Calculated properties

HoSCl (space group Pmmn) was studied in HSE06 (remark: 4f levels left out), where its calculated least direct gap equals 3.82 eV.
Within HSE06, Pb3O2Br2 (space group Pnma) is found to have a calculated least direct gap of 3.24 eV, a calculated band gap with spin-orbit coupling of 2.96 eV and a calculated least direct gap with spin-orbit coupling of 3.03 eV.
the zinc neptunium bromide ZnNpBr₆ (space group P-31m) was studied in HSE06, where its calculated least direct gap equals 2.84 eV.
Within HSE06, Nb₃SeBr₃Cl₄ (space group P3m1) is found to have a calculated least direct gap of 1.67 eV and a calculated band gap with spin-orbit coupling of 1.67 eV.
the barium manganese iridium oxide Ba₂MnIrO₆ (space group Fm-3m) was studied in HSE06, where its calculated least direct gap equals 0.91 eV.
the potassium copper niobium sulfide KCu₂NbS₄ (space group Ama2) was studied in HSE06, where its calculated least direct gap equals 2.76 eV and its calculated band gap with spin-orbit coupling equals 2.73 eV.
Within r²SCAN+rVV10, the potassium copper bromide KCuBr₂ (space group Cmcm) is found to have a calculated least direct gap of 1.90 eV.
the silver manganese chloride AgMnCl₅ (space group Cc) was studied in HSE06, where its calculated least direct gap equals 1.54 eV.
Within HSE06, half-Heusler TaRhSn is found to have a calculated least direct gap of 2.09 eV, a calculated band gap with spin-orbit coupling of 1.45 eV and a calculated least direct gap with spin-orbit coupling of 1.79 eV.
Na2Np2O7 (space group P21/c) was studied in r²SCAN+U, where its calculated least direct gap equals 1.82 eV and its calculated band gap with spin-orbit coupling equals 1.35 eV.
Within HSE06, VO₂F (space group Pbcm) is found to have a calculated least direct gap of 4.39 eV and a calculated band gap with spin-orbit coupling of 4.38 eV.
the strontium cobalt plutonium oxide SrCoPuO₆ (space group P-31c) was studied in r²SCAN+U, where its calculated least direct gap equals 1.51 eV and its calculated band gap with spin-orbit coupling equals 1.12 eV.
the rubidium potassium nickel hydride RbKNiH₆ (space group P3m1) was studied in HSE06, where its calculated least direct gap equals 4.36 eV and its calculated band gap with spin-orbit coupling equals 4.28 eV.
the cesium silver erbium chloride Cs₂AgErCl₆ (space group Fm-3m) was studied in HSE06 (remark: 4f levels left out), where its calculated least direct gap equals 5.87 eV.
CaScAsO (space group Pmma) was studied in HSE06, where its calculated least direct gap equals 0.60 eV, its calculated band gap with spin-orbit coupling equals 0.46 eV and its calculated least direct gap with spin-orbit coupling equals 0.58 eV.
the sodium thallium manganese oxide Na₂TlMnO₄ (space group P2/m) was studied in HSE06, where its calculated least direct gap equals 1.98 eV and its calculated band gap with spin-orbit coupling equals 1.98 eV.